Calculated properties

When a neutral La_{Y} center (site 4 of 5) in ZrY₁₄La (No. 123) (32-atom cell, chemical potentials of the pure elements) is calculated with r2SCAN+SOC (remark: doubtful: it includes the strain energy of another functional's geometry), the ΔEf is -0.01 eV.